Simulation summary

We ran r2SCAN+U on the rhombohedral VTiO₃(112̄3) surface [R3c, no. 161] and found that its surface energy is 1.57 J/m2.
We ran the Boltzmann equation for a metal (r2SCAN, scaled by Ziman's formula, with PBEsol's spin-orbit correction) on cuprostibite (Cu₂Sb) and found that its phonon-limited resistivity at 77 K by Ziman's formula in r2SCAN, with any correction for spin-orbit coupling is 1.92 μΩ cm.
We ran r²SCAN on tetragonal InS [I4/mmm, no. 139] and found that its electronic permittivity is 11.28, its lowest optical vibration is -32 cm⁻¹, its highest vibration at Γ, with the longitudinal shift is 302 cm⁻¹, its largest principal refractive index is 3.54 and its mean Born charge of In is 3.52 e.
When La2SnSe [R-3m] (temperature: 300) is calculated with Boltzmann equation in r2SCAN (remark: without scattering by electrons; metallic, and in good metals electrons carry most of the heat; the lattice part leaves out scattering by electrons, so may be too high), the mean lattice thermal conductivity in r2SCAN at 300 K is 7.47 W/(m K), the lattice thermal conductivity in its worst direction at 300 K by the Boltzmann equation in r2SCAN is 7.27 W/(m K) and the ratio of the best direction's lattice thermal conductivity to the worst's at 300 K by the Boltzmann equation in r2SCAN is 1.04.